Simulation summary

[r²SCAN] Rh2YGeP (I4mm): enthalpy of formation = -1.09 eV per atom